Computed values

Q: What does r²SCAN give for Bi₂O₂S in Pnnm?
A: The density is 8.87 g/cm^3, the formation energy with respect to competing phases is -29 meV/atom and the cohesive energy of the solid is 3.68 eV/atom.

Q: What does r²SCAN give for KBaScWO6 in F-43m?
A: The density is 6.26 g/cm^3, the formation energy with respect to competing phases is -5 meV/atom and the cohesive energy of the solid is 6.18 eV/atom.

Q: What does r²SCAN give for Bi₂Si₄O₁₁ in P1?
A: The density is 3.82 g/cm^3, the formation energy with respect to competing phases is 87 meV/atom and the cohesive energy of the solid is 5.67 eV/atom.

Task: estimate the r2SCAN+rVV10 result for Bi₆As₁₀O₂₃ in P1.
Answer: density 6.41 g/cm^3 and cohesive energy of the solid 4.17 eV/atom